Simulation summary

Q: What does DFT (PBEsol) give for a (100) film of TaNb2W2Mo (about 10 Å thick (on the ordered crystal's own axes), with Ti for the outermost Mo)?
A: The work function is 3.90 eV.

Task: estimate the DFT (PBEsol) result for Ta₂Ni₃ (space group P4/nmm, No. 129).
Answer: density of states within about 0.4 eV of the Fermi level 0.522 states/eV per atom